First-principles data

Within HSE06 hybrid DFT, Br on the N site in zinc blende InN (site fraction 1/16) is found to have a calculated gap between filled and empty levels of 0.000 eV.
Within DFT-LDA, the neutral S vacancy in Mo2SSe2Te (space group P-6m2) (supercell of 36 atoms) (remark: doubtful: the moment doesn't fit the electron count, so bands are partly filled on this k-mesh) is found to have a calculated gap between filled and empty levels of 0.000 eV.
Within DD-r2SCANH, K3Cd3OCl8 (space group P1) (middle one of the dopant pairs) is found to have a calculated gap between filled and empty levels of 4.361 eV, a net spin moment of the cell of 2 μB and a largest spin moment on one atom of 0.901 μB.
B substituting for Al (9-fold site) in RuAl3 (space group P42/mnm) (1 in 24) was studied in GGA-PBEsol, where its calculated gap between filled and empty levels equals 0.000 eV.
A neutral Ga-on-P antisite in Ga4PAsSb2 (space group Pmm2) (supercell of 32 atoms) was studied in r2SCAN meta-GGA, where its calculated gap between filled and empty levels equals 0.000 eV.
P on the S site in SnPt2SSe5 (space group P3m1) (site fraction 1/4) was studied in r2SCAN+D3(BJ), where its calculated gap between filled and empty levels equals 0.000 eV.
As on the S site in Cu2InBS4 (space group I-4) (site fraction 1/20) was studied in PBE0, where its calculated gap between filled and empty levels equals 1.360 eV, its net spin moment of the cell equals 1 μB and its largest spin moment on one atom equals 0.177 μB.
LaCuCdAs2 (space group P3m1) was studied in GGA-PBEsol, where its calculated gap between filled and empty levels equals 0.128 eV.
Ga on the Cd site (site 4 of 7) in Cd7HgSe7Te (space group P3m1) (4.76% Ga-doped) was studied in GGA-PBEsol, where its calculated gap between filled and empty levels equals 0.000 eV.
Li on the Cd site in CdSe (space group Fm-3m) (12.5% Li-doped) was studied in HSE06 hybrid DFT, where its calculated gap between filled and empty levels equals 0.000 eV.
N substituting for O in Pb2OClI (space group C2/m) (1 in 6) was studied in HSE06 hybrid DFT, where its calculated gap between filled and empty levels equals 1.385 eV, its net spin moment of the cell equals 1 μB and its largest spin moment on one atom equals 0.753 μB.
Pb4Cd3SeTe6 (space group P-1) was studied in GGA-PBEsol, where its calculated gap between filled and empty levels equals 0.085 eV.
Within vdW-DF-cx, Al5NAs3Sb (space group Cm) is found to have a calculated gap between filled and empty levels of 0.000 eV.
Within HSEsol, C substituting for N (site 2 of 4) in Ga6AlN7 (space group I-4m2) (14.3% C) is found to have a calculated gap between filled and empty levels of 0.000 eV.
Within rVV10, Ge on the Fe site in epsilon-FeSi (space group P213) (site fraction 1/16) is found to have a calculated gap between filled and empty levels of 0.000 eV.
A neutral Te-on-Se antisite (site 2 of 2) in Hg2SeTe (space group R3m) (32-atom cell) was studied in DFT-LDA, where its calculated gap between filled and empty levels equals 0.000 eV.